First-principles data

[ωB97M-V/SMD//B3LYP-D4] H3O⁺-mediated acid hydrolysis of Si(OH)3-F at the silicon–fluorine bond in aqueous media, with 2 extra explicit water molecules and 1 M etchant, via an associative route (remark: this method missed its lab check; probably too high, as the hydronium must stay beside the bond): Gibbs free energy barrier at 25 °C (largest rise from the reactants or any preceding minimum) = 87.7 kJ mol⁻¹, log10 of the per-bond transition state theory rate in s⁻¹ at 25 °C in 1 M etchant = -2.6, log_10 of the per-bond second-order Eyring rate constant (M⁻¹ s⁻¹) at 25 °C in the dilute limit = -2.6
[LC-ωPBE-D3(BJ)/SMD//B3LYP-D4] the aqueous cleavage of the Y-O bond of Y(OH)2(H2O)-OY(OH)2(H2O) (a cluster model of Y2O3) by water, 3 further explicit waters, in pure water, hydrolysis (remark: this method missed its lab check; the metal has fewer neighbors than in many solids, so may react far more easily than its film; the metal may hold too few waters; ωB97M-V's barriers on metals are below measured ones; forms with a further bridge, which can be much lower, were left out): Gibbs free energy barrier at 25 °C (largest rise from the reactants or any preceding minimum) = 36.3 kJ mol⁻¹, common logarithm of the transition-state theory (TST) rate per bond per second in pure water at 25 °C = 6.4
[r2SCAN-D4/SMD//B3LYP-D4] the aqueous cleavage of the Si-N bond of SiCl(OH)2-NHSiH3 (a cluster model of nitride with leftover Cl) by water (helped by NH3), 3 further explicit waters, etchant at 1 mol/L, associative path (remark: this method missed its lab check; ωB97M-V's Si-N barriers are far below those from measured etch rates): Gibbs free energy barrier at 25 °C (largest rise from the reactants or any preceding minimum) = 45.8 kJ mol⁻¹, log10 of the per-bond transition state theory rate in s⁻¹ at 25 °C in 1 M etchant = 4.8
[LC-ωPBE-D3(BJ)/SMD//B3LYP-D4] reaction in which Br2 in water oxidizes the gallium–phosphorus bond of the GaP model cluster Ga(OH)2(H2O)-PH2, reactants plus 3 explicit H2O, etchant conc. 1 M, multistep oxidative route (remark: this method missed its lab check; rough, as its top isn't a saddle; the metal has fewer neighbors than in many solids, so may react far more easily than its film; the metal may hold too few waters; ωB97M-V's barriers on metals are below measured ones): Gibbs free energy barrier at 25 °C (largest rise from the reactants or any preceding minimum) = 9.6 kJ mol⁻¹, log10 of the per-bond transition state theory rate in s⁻¹ at 25 °C in 1 M etchant = 11.1
[ωB97M-V/C-PCM//B3LYP-D4] the aqueous cleavage of the Si-H bond of SiH(SiH3)2-H (a cluster model of silicon) by OH⁻, 2 further explicit waters, etchant at 1 mol/L, associative path (remark: this method missed its lab check; rough, as its top isn't a saddle): Gibbs free energy barrier at 25 °C (largest rise from the reactants or any preceding minimum) = 44.5 kJ mol⁻¹, log10 of the per-bond transition state theory rate in s⁻¹ at 25 °C in 1 M etchant = 5.0
[ωB97M-V/C-PCM//B3LYP-D4] Si–Si cleavage step in silicon wet etching by aqueous OH⁻ with N(CH3)4⁺ (cluster model Si(SiH3)3-SiH3), associative mechanism, 3 additional explicit waters, preformed etchant complex at 1 mol/L (remark: this method missed its lab check): Gibbs free energy barrier at 25 °C (largest rise from the reactants or any preceding minimum) = 54.9 kJ mol⁻¹, base-10 logarithm of the per-bond Eyring rate in s⁻¹ at 25 °C and a pre-associated etchant concentration of 1 mol L⁻¹ = 3.2
[ωB97M-V/SMD//B3LYP-D4] H3PO4-assisted hydrolysis of the Si–O bond in the silicon oxynitride cluster model Si(OH)3-OSi(NH2)3 in aqueous solution, with 3 extra explicit water molecules and 1 M etchant, via an associative route (remark: this method missed its lab check): Gibbs free energy barrier at 25 °C (largest rise from the reactants or any preceding minimum) = 81.2 kJ mol⁻¹, log10 of the per-bond transition state theory rate in s⁻¹ at 25 °C in 1 M etchant = -1.4, log_10 of the per-bond second-order Eyring rate constant (M⁻¹ s⁻¹) at 25 °C in the dilute limit = 1.9
[ωB97M-V/SMD//B3LYP-D4] the aqueous cleavage of the Hf-O bond of Hf(OH)3-OZr(OH)3 (a cluster model of doped or mixed HfO2) by OH⁻, 3 further explicit waters, etchant at 1 mol/L, hydrolysis (remark: this method missed its lab check; the metal has fewer neighbors than in many solids, so may react far more easily than its film; the metal may hold too few waters; ωB97M-V's barriers on metals are below measured ones; forms with a further bridge, which can be much lower, were left out): Gibbs free energy barrier at 25 °C (largest rise from the reactants or any preceding minimum) = 62.4 kJ mol⁻¹, log10 of the per-bond transition state theory rate in s⁻¹ at 25 °C in 1 M etchant = 1.9